crystal	space group	theory	density of states within about 0.4 eV of the Fermi level [states/eV per atom]
B3P2Bi	P3m1, #156	MGGAC	0.070